Formula, Symmetry, System, Method, Result
AgAs3, R-3m, -, OFR2, cell volume per atom 19.3 Å3/atom
BaVF6, R-3m, -, SevenNet-0 (machine-learned potential), isotropic shear modulus μ (Hill approximation) 11.06 GPa; Hill-averaged Young's modulus 30.92 GPa; elastic modulus C11 66.72 GPa; elastic modulus C12 48.73 GPa; elastic modulus C13 31.48 GPa; elastic modulus C33 96.66 GPa
In6AlN6Sb, R3m, -, DFT-PBEsol, calculated bandgap energy 0.00 eV
ZrMoCN, P-6, -, DFT-PBEsol, cell volume per atom 11.9 Å3/atom
MgZrZnSn, Pmmm, -, DFT-PBEsol, cell volume per atom 19.1 Å3/atom
BaLa2S4, Fd-3m, -, DFT-r2SCAN, static dielectric constant 12.7
Cr3Si, Pm-3n, -1% biaxial strain in the (111) plane, DFT-HSE06, N(E) within ~0.2 eV of EF 0.495 states/eV per atom; energy relative to the unstrained structure 3.762 meV atom⁻¹; avg. in-plane stress (+ = tension) -5.624 GPa
MgSc2O4, Fd-3m, -, DFT (LDA), calculated minimum direct band gap 3.778 eV